DFT (r2SCAN) predicts that Mn4Ni15Si (P4/mmm) has a states at the Fermi level per eV per atom of its element (Mn 3d) of 0.16, a states at the Fermi level per eV per atom of its element (Ni 3d) of 0.46 and a states at the Fermi level per eV per atom of its element (Si 3p) of 0.20.

DFT (r2SCAN) predicts that MnNi2CuN (P4/mmm) has a states at the Fermi level per eV per atom of its element (Mn 3d) of 0.14, a states at the Fermi level per eV per atom of its element (Ni 3d) of 0.60, a states at the Fermi level per eV per atom of its element (Cu 3d) of 0.054 and a states at the Fermi level per eV per atom of its element (N 2p) of 0.15.

DFT (r2SCAN) gives Sc11Fe4 (Fm-3m) a states at the Fermi level per eV per atom of its element (Sc 3d) of 0.51 and a states at the Fermi level per eV per atom of its element (Fe 3d) of 0.27.

DFT (r2SCAN) predicts that Hf3Pd12Au (P4/mmm) has a states at the Fermi level per eV per atom of its element (Hf 5d) of 0.20, a states at the Fermi level per eV per atom of its element (Pd 4d) of 0.17 and a states at the Fermi level per eV per atom of its element (Au 5d) of 0.22.

DFT (r2SCAN) gives Ti6Co2Ni (Fmmm) a states at the Fermi level per eV per atom of its element (Ti 3d) of 0.70, a states at the Fermi level per eV per atom of its element (Co 3d) of 0.30 and a states at the Fermi level per eV per atom of its element (Ni 3d) of 0.47.

DFT (r2SCAN) predicts that Hf5VSb2 (I4/mcm) has a states at the Fermi level per eV per atom of its element (Hf 5d) of 0.88, a states at the Fermi level per eV per atom of its element (V 3d) of 0.89, a states at the Fermi level per eV per atom of its element (Sb 5s) of 0.016 and a states at the Fermi level per eV per atom of its element (Sb 5p) of 0.12.

DFT (r2SCAN) gives Mg6Sb2N (Fm-3m) a states at the Fermi level per eV per atom of its element (Sb 5s) of 0.058, a states at the Fermi level per eV per atom of its element (Sb 5p) of 0.20 and a states at the Fermi level per eV per atom of its element (N 2p) of 0.40.

DFT (r2SCAN) predicts that ZrSnS2 (P6_3/mmc) has a states at the Fermi level per eV per atom of its element (Zr 4d) of 0.69, a states at the Fermi level per eV per atom of its element (Sn 5s) of 0.081, a states at the Fermi level per eV per atom of its element (Sn 5p) of 0.36 and a states at the Fermi level per eV per atom of its element (S 3p) of 0.079.

DFT (r2SCAN) gives MgCu4 (I4/m) a states at the Fermi level per eV per atom of its element (Cu 3d) of 0.081.

DFT (r2SCAN) predicts that Zr2TaPt (P4/mmm) has a states at the Fermi level per eV per atom of its element (Zr 4d) of 0.68, a states at the Fermi level per eV per atom of its element (Ta 5d) of 1.13 and a states at the Fermi level per eV per atom of its element (Pt 5d) of 0.19.

DFT (r2SCAN) gives YFeGa (C2/m) a states at the Fermi level per eV per atom of its element (Y 4d) of 0.60, a states at the Fermi level per eV per atom of its element (Fe 3d) of 0.62, a states at the Fermi level per eV per atom of its element (Ga 4s) of 0.023 and a states at the Fermi level per eV per atom of its element (Ga 4p) of 0.34.

DFT (r2SCAN) gives Y2PdPtGa4 (Amm2) a states at the Fermi level per eV per atom of its element (Y 4d) of 0.61, a states at the Fermi level per eV per atom of its element (Pd 4d) of 0.16, a states at the Fermi level per eV per atom of its element (Pt 5d) of 0.20, a states at the Fermi level per eV per atom of its element (Ga 4s) of 0.027 and a states at the Fermi level per eV per atom of its element (Ga 4p) of 0.26.